crystal  space group  system  functional  remark  result  expt.
intermetallic CaMg5Sc4  P4/mmm  neutral Sc antisite on the Mg site (ScMg) (site 1 of 3), 40-atom supercell  DFT (LDA)  -  DOS near E_F (about ±0.4 eV) 1.143 states/eV per atom  -
calcium tantalum germanide (CaTaGe)  P4/nmm  -  HSE12s  -  DOS near E_F (about ±0.4 eV) 0.470 states/eV per atom  -
ordered WSe0.75Te1.25  P3m1  -  r2SCAN+rVV10  -  a-axis length 3.446 Å; c 27.60 Å  -
intermetallic CoPt2Ni  Pmm2  neutral Co vacancy defect (VCo), 32-atom supercell  PBEsol+DMFT  -  largest long-lived d-shell local moment in the paramagnetic state 1.499 μB; largest equal-time local magnetic moment of any d shell 1.882 μB  -
Ga7P4As2Sb  Cm  neutral Ga vacancy (site 7 of 7), 42-atom cell  vdW-DF2  -  largest atomic spin magnetic moment 0.147 μB  -
silver gallium bismuth sulfide (Ag3GaBi3S8)  R-3m  neutral Bi vacancy defect (VBi), 30-atom supercell, elemental reference states  DFT (r2SCAN)  -  energy of formation 2.99 eV  -
antifluorite dicalcium stannide(111)  -  8.6 Å thick  DFT (PBEsol)  -  theoretical energy gap 0.79 eV  bulk Ca2Sn (Pnma): band gap 0.9 eV (298 K)
SrSnSeS  Cm  -  PET-OMAD-S (machine-learned potential)  doubtful: the cell and its end members may not have kept one structure  mixing enthalpy with respect to Cm SrSnS2 and Cm SrSnSe2 6.460 meV per atom  -
CaPd2NiGa4  R-3m  Cu substituting for Pd, 1 in 8  DFT (PBEsol)  doubtful  substitution energy 0.96 eV  -
potassium calcium bismuth iodide (KCaBiI6)  P312  -  DFT (PBEsol)  -  bulk modulus K 10 GPa  -
intermetallic LaRh3  C2/m  Ir substituting for Rh (IrRh) (site 3 of 3), 1-in-27 replacement  DFT (PBEsol)  -  substitution energy -0.09 eV  -
Na2AgI2Cl  Immm  -  DFT (r2SCAN)  -  bulk modulus K 23 GPa  -
intermetallic NbIr(001)  Pmma  9.6 Å thick  DFT (r2SCAN)  doubtful  γ_surf 2.32 J/m^2  -
Sb6S2Te7(110)  C2/m  8.2 Å thick  HSE12  doubtful: it includes the strain energy of another functional's geometry  γ_surf 0.10 J/m^2  -
AuAs2OF11  P1  dopants on nearby sites  DFT (r2SCAN)  doubtful: it includes the strain energy of another functional's geometry  energy of the pair relative to the two isolated defects 0.618 eV  -
intermetallic Rb2CdPb  Cmcm  In substituting for Pb (InPb), 1-in-8 replacement  r2SCAN+rVV10  -  substitution energy 0.68 eV  -
Ca3Au2Zn2Sb4  P-3m1  neutral Ca vacancy (12-fold site), 44-atom cell, from the pure elements  DFT (PBEsol)  doubtful  energy of formation 2.85 eV  -
intermetallic Zr2PtAu3  P4mm  -  r2SCAN+rVV10  -  DOS near E_F (about ±0.4 eV) 0.366 states/eV per atom  -
intermetallic Ir2Co(100)  C2/m  9.3 Å thick  SOGGA  -  electron work function 5.15 eV  -
intermetallic Pt12CoNi2  I4/m  -  DFT (PBEsol)  -  DOS near E_F (about ±0.4 eV) 1.448 states/eV per atom; spin polarisation near the Fermi level -22.35 %; largest atomic spin magnetic moment 1.972 μB; mixing enthalpy with respect to I4/m Pt4Ni and I4/m Pt4Co 0.656 meV per atom  -
GaAl4N5  Cm  neutral N-on-Al antisite (site 1 of 4), 50-atom cell  DFT (r2SCAN)  -  total spin magnetic moment of the cell 2 μB; largest atomic spin magnetic moment 0.672 μB  -
PtAg3  I4/mmm  (100) surface, 4.0 Å film  HSE12s+SOC  doubtful: it includes the strain energy of another functional's geometry  γ_surf 1.03 J/m^2  -
ScSb3Se4Te2  Pm  -  HSE06+D3  -  mean atomic volume 28.2 Å³/atom  -
Pd4Zn2GaSn  P4/mmm  neutral Ga-on-Zn antisite (14-fold site), 32-atom cell  optPBE-vdW  doubtful: the average over energy may be far from the value at the Fermi level itself, and can even change the other way  DOS near E_F (about ±0.4 eV) 0.427 states/eV per atom  -